- 4H-SiC, C-Si pair (Cᵢ–Si_{C}), 4H polytype, charge +1, spin 1/2, on the quasi-cubic site of C, about Cs symmetry, nucleus: Si with 1 C at 1.90 Å and 4 Si at 2.18 to 2.33 Å, part of the defect, 1.9 Å from the atom with the most spin: DD-PBE0 on HSE06 geometries (remark: this charge is never the stable one) N↑ − N↓ in the atom's Voronoi cell 0.033 electrons
- monoclinic HfO₂ [P2₁/c, #14], H-In pair (Hᵢ–In_{Hf}), charge +1, spin 1/2, about C1 symmetry, nucleus: Hf with 7 O at 2.05 to 2.27 Å, 2.11 Å from the atom with the most spin: PBEsol on HSE06 geometries N↑ − N↓ in the atom's Voronoi cell -0.006 electrons